Formula  Space group  Case  Functional  Remark  Result
1T-platinum ditelluride  -  neutral O at an interstitial site (O(i)), calculated in a cell of 27 atoms  PBE+D3(BJ)  -  density of states within about 0.4 eV of the Fermi level 0.354 states/eV per atom
MoZrS4  #187  -  GFN1-xTB (tight binding)  doubtful: it relaxed to a cell whose proportions differ from the given one's by over 8%  density of states within about 0.4 eV of the Fermi level 0.218 states/eV per atom
K6CSe  #12  -  GGA-PBEsol  -  density of states within about 0.4 eV of the Fermi level 0.630 states/eV per atom
Hf2TaNbSe8  -  sheet  GGA-PBE  -  density of states within about 0.4 eV of the Fermi level 0.420 states/eV per atom; energy of mixing from HfTaSe4 and HfNbSe4 as such sheets -1.430 meV/atom